We ran HSE06+D3 on Cd5TeS4 [I-4m2, #119] and found that its magnetic moment is 0.00 μB per atom.
When Sn3Se3S [P21/m, #11] is calculated with DFT-r2SCAN, the bulk modulus K is 26 GPa.
When AgZn3GaS5 [C2221] (start: r²SCAN) is calculated with G₀W₀@r2SCAN, the minimum direct G0W0 band gap (r2SCAN starting point) is 2.96 eV and the lowest direct bandgap relative to the fundamental bandgap (one-shot GW from r2SCAN) is 0.00 eV.
When the ZrHf2B6 (10-13) surface [P6/mmm, #191] is calculated with DFT-r2SCAN, the electron work function is 4.19 eV.
We ran DFT-r2SCAN on the NiMoP8 (0001) surface [P-31c, #163] (spin polarisation off) and found that its electron work function is 4.70 eV.
When AlZnAsS [R3m, #160] is calculated with DFT-HSE06, the computed minimum direct band gap is 2.27 eV.
When MnFeO5P [Pnma, #62] is calculated with DFT-r2SCAN, the magnetic moment is 0.00 μB per atom.
When molybdenum sesquioxide [R-3c, #167] is calculated with r2SCAN+U, the enthalpy of formation is -1.93 eV per atom.
When the Pb8Te (111) surface [I4/mmm, #139] is calculated with DFT-r2SCAN, the electron work function is 4.09 eV.
We ran r2SCAN+rVV10 on GaZnAsS [R3m, #160] and found that its computed energy band gap is 1.51 eV.
When CALYO [Aem2, #39] is calculated with DFT-r2SCAN, the magnetic moment is 0.00 μB per atom.
We ran DFT-r2SCAN on B20 cobalt monosilicide [P213, #198] and found that its modulus of rigidity (G) is 133 GPa and its elastic modulus is 337 GPa.
When InYSe2 [R-3m, #166] is calculated with DFT-HSE06, the computed minimum direct band gap is 2.06 eV and the computed band gap with SOC is 1.15 eV.
When Ti2ZrS [Cmcm, #63] is calculated with DFT-r2SCAN, the enthalpy of formation is -0.97 eV per atom.
When Na8Al6Si6O25 [R3] is calculated with DFT-HSE06, the computed minimum direct band gap is 3.23 eV, the mass per unit volume is 2.18 g cm⁻³ and the E_compound − E_competing phases is 48 meV atom⁻¹.
We ran DFT-r2SCAN on the Cr2Ti4Ge5 (110) surface [Ibam, #72] and found that its E_surf is 1.33 J/m2.